First-principles data

Q: What does PBEsol give for NaAuO2(100) in Cmcm (7.2 Å film)?
A: The surface energy per unit area is 0.23 J m-2.

Task: estimate the vdW-DF3-opt1 result for PtCuAl(110) in F-43m (10.2 Å film) (remark: doubtful: it includes the strain energy of another functional's geometry).
Answer: surface energy per unit area 1.41 J m-2

Task: estimate the revTPSS result for the (010) surface of Rb2AuCuTe2 in C2/m (8.1 Å film) (remark: doubtful: it includes the strain energy of another functional's geometry).
Answer: surface energy per unit area 0.27 J m-2

Task: estimate the MACE-MPA-0 (machine-learned potential) result for Co4Zn(110) in I4/m (7.8 Å film).
Answer: surface energy per unit area 2.33 J m-2

Q: What does SevenNet-l3i5 (machine-learned potential) give for Sc2ZrN3(001) in Immm (4.8 Å film)?
A: The surface energy per unit area is 2.31 J m-2.

Task: estimate the Stillinger-Weber (force field) result for CdHg2S3(100) in Imm2 (10.4 Å film).
Answer: surface energy per unit area 0.75 J m-2

Q: What does sX-LDA give for Sr2Au2PAs(11-20) in P-6m2 (11.0 Å film) (remark: doubtful: it includes the strain energy of another functional's geometry)?
A: The surface energy per unit area is 0.87 J m-2.

Q: What does PBEsol give for TiAl2(010) in Pmmn (9.4 Å film)?
A: The surface energy per unit area is 1.67 J m-2.

Q: What does PET-OMAD-S (machine-learned potential) give for HfNb2Sn(010) in P2_1/m (5.4 Å film) (remark: doubtful)?
A: The surface energy per unit area is 1.97 J m-2.

Task: estimate the EAM (force field) result for Ti2Fe3Pt4(001) in C2/m (23.0 Å film).
Answer: surface energy per unit area 2.48 J m-2

Task: estimate the r2SCAN+SOC result for Ca2BiSb(11-20) in R3m (9.8 Å film) (remark: doubtful: it includes the strain energy of another functional's geometry).
Answer: surface energy per unit area 0.72 J m-2

Task: estimate the PET-OMat-S (machine-learned potential) result for Zr3CoGe2(001) in Pnma (5.2 Å film).
Answer: surface energy per unit area 1.50 J m-2

Q: What does HSE03 give for GaVO4(110) in Cmcm (4.6 Å film) (remark: doubtful: it includes the strain energy of another functional's geometry)?
A: The surface energy per unit area is 0.72 J m-2.

Task: estimate the PBEsol result for the (100) surface of YAgS2 in P2/m (13.0 Å film).
Answer: surface energy per unit area 0.36 J m-2

Q: What does HSE06 give for Ir3Cu4Al3(100) in P2/m (5.6 Å film) (remark: doubtful: it includes the strain energy of another functional's geometry)?
A: The surface energy per unit area is 1.93 J m-2.

Q: What does r²SCAN give for LaCrOSe2(010) in C2/m (5.8 Å film)?
A: The surface energy per unit area is 1.02 J m-2.